Task: estimate the DFT (r2SCAN) result for LaRhSn2 (space group #63).
Answer: states at Fermi level with spin-orbit coupling 0.45 per eV per atom

Task: estimate the DFT (r2SCAN) result for Th2PaN3 (space group #12).
Answer: states at Fermi level with spin-orbit coupling 0.45 per eV per atom

Task: estimate the DFT (r2SCAN) result for SrPdSn (space group #189).
Answer: states at Fermi level with spin-orbit coupling 0.45 per eV per atom

Task: estimate the DFT (r2SCAN) result for VIrPtZn (space group P4mm).
Answer: states at Fermi level with spin-orbit coupling 0.36 per eV per atom and cohesive energy with spin-orbit coupling 4.97 eV/atom

Task: estimate the DFT (r2SCAN) result for Y3Ni2AuIn3 (space group #189).
Answer: states at Fermi level with spin-orbit coupling 0.58 per eV per atom

Task: estimate the r2SCAN+rVV10 result for SrPtSb (space group #187).
Answer: states at Fermi level with spin-orbit coupling 0.58 per eV per atom

Q: What does r2SCAN+rVV10 give for ScSb (space group #194)?
A: The states at Fermi level with spin-orbit coupling is 0.17 per eV per atom.

Q: What does DFT (r2SCAN) give for BiCu2RuO6 (space group #15)?
A: The states at Fermi level with spin-orbit coupling is 0.07 per eV per atom.

Q: What does DFT (r2SCAN) give for ThHg3 (space group #194)?
A: The states at Fermi level with spin-orbit coupling is 0.54 per eV per atom.

Task: estimate the DFT (r2SCAN) result for BiMo2S2 (space group #11).
Answer: states at Fermi level with spin-orbit coupling 0.40 per eV per atom

Q: What does r2SCAN+rVV10 give for Au2Bi3 (space group #15)?
A: The states at Fermi level with spin-orbit coupling is 0.36 per eV per atom.

Task: estimate the DFT (r2SCAN) result for Au5In2Ga (space group #1).
Answer: states at Fermi level with spin-orbit coupling 0.33 per eV per atom